Cu8AuPd5 (space group Amm2) was studied in GGA-PBEsol (remark: doubtful: it relaxed to a cell whose proportions differ from the given one's by over 8%), where its density of states within about 0.4 eV of the Fermi energy equals 0.443 states/eV per atom.

Within r²SCAN, Cu4Ni3Co (space group Cmm2) is found to have a density of states within about 0.2 eV of the Fermi energy of 0.720 states/eV per atom, a spin polarization near the Fermi level of -57.11 % and a maximum local spin moment of 1.931 μB.

Within HSE06, Al3Cu8CoTi4 (space group P4/mmm) (remark: doubtful: it includes the strain energy of another functional's geometry) is found to have a formation energy per atom of -0.13 eV atom⁻¹.

Y2InSc4Sb7 (space group R-3m) (P = 4.5 GPa) was studied in r²SCAN, where its calculated E_gap equals 0.00 eV.

BiO2 (bismuth dioxide) (space group C2/c) was studied in r²SCAN, where its effective mass of electrons equals 0.69 m0.

Within rVV10, Ne (space group Im-3m) (+2% biaxial strain in the (001) plane) (remark: doubtful: two programs disagree under rVV10) is found to have a hole eff. mass (directional harmonic avg.) of 4.855 m0.

Sr2Ag2CoO2Se2 (space group I4/mmm) was studied in SevenNet-l3i5 (machine-learned potential), where its K_0 equals 63 GPa.

Cd2Si2SbPAs2 (space group C2) was studied in PET-OMAD-S (machine-learned potential), where its formation energy per atom equals -0.07 eV atom⁻¹.

Al2NiRu2 (space group I4mm) (-2.4% [001] uniaxial strain) was studied in r²SCAN, where its density of states within about 0.2 eV of the Fermi energy equals 0.989 states/eV per atom, its strain energy equals 4.490 meV atom⁻¹ and its uniaxial stress σ (positive in tension) equals -4.562 GPa.

NbHfSe2Te2 (space group P3m1) was studied in BEEF-vdW, where its volume equals 27.5 Å^3/atom.

In9LaCa2 (space group I4/mmm) (I4/mmm-ordered, unlike-pair fraction 56%) was studied in HSE06, where its calculated E_gap equals 0.00 eV.

AlCu4Mg3 (space group I4/mmm) was studied in GGA-PBEsol, where its K_0 equals 87 GPa.

Nb2AlC MAX phase (space group P63/mmc) was studied in r²SCAN, where its lattice constant a equals 3.102 Å, its c equals 13.94 Å, its ρ_calc equals 6.428 g/cc, its average distance from each atom to its closest neighbor equals 2.354 Å, its shortest C–neighbor distance in the first coordination shell equals 2.184 Å and its d_max from C to its first coordination shell equals 2.184 Å. Experimentally, it has a = 3.107, c = 13.888 Å (polycrystal, aluminium-poor samples) and a density of 6.34 g/cm³ (polycrystal).

NiV3S6 (space group R-3) was studied in HSE06 (remark: doubtful), where its maximum local spin moment equals 1.730 μB.

CaNiO2 (space group P4/mmm) (at 4 GPa) was studied in HSE06 (remark: doubtful), where its calculated minimum direct band gap equals 2.539 eV.

Within HSE06, NbTe4 (niobium tetratelluride) (space group P4/mcc) (+2.25% [001] uniaxial strain) is found to have a calculated E_gap of 0.00 eV. Experiment gives unstrained NbTe4 (P4/mcc) a band gap of 0 eV (metallic, no gap).

Within SevenNet-l3i5+D3(BJ) (machine-learned potential), Zr2SiGeO8 (space group I-4m2) is found to have an elastic stiffness constant C44 of 79.54 GPa, a Poisson's ratio from the Hill-averaged bulk and shear moduli of 0.320, a longitudinal sound speed in the polycrystalline material of 8.065 km s⁻¹, an isotropic aggregate V_S of 4.148 km s⁻¹ and a Debye temperature from elastic wave velocities of 611.1 K.

Within r²SCAN, Zn2Pb2STe3 (space group C2/m) is found to have a ρ_calc of 6.380 g/cc, an average distance from each atom to its closest neighbor of 2.656 Å, a lattice constant a of 18.59 Å, a b lattice parameter of 4.273 Å, a c of 6.744 Å and a lattice parameter β (conventional cell) of 111.1 deg.

Within HSE06, TlAuI4 (space group C2/m) (P = 1 GPa) is found to have a calculated minimum direct band gap of 1.142 eV and a median optical transition energy of 4.585 eV.

Within GGA-PBEsol, SrRhF6 (space group R-3m) is found to have a net magnetic moment μ of 0.12 μB per atom.

ZnHg2Sb2 (space group P3m1) (+1% (0001) biaxial strain) was studied in LDA, where its density of states within about 0.2 eV of the Fermi energy equals 0.442 states/eV per atom.

Within HSE06, La3Mg4Sc (space group P4/mmm) is found to have a density of states within about 0.2 eV of the Fermi energy of 0.939 states/eV per atom.

Within r2SCAN+D3(BJ)-ATM, C13H10N4O5 (space group C2) (+3% (010) biaxial strain, out-of-plane dimension fixed) (remark: doubtful) is found to have a hole eff. mass (directional harmonic avg.) of 5.635 m0.

Within MGGAC, Zn3Cd3S4Se2 (space group C2/m) (in the Cd3Sn3S4Se2 lattice) is found to have a calculated minimum direct band gap of 1.301 eV.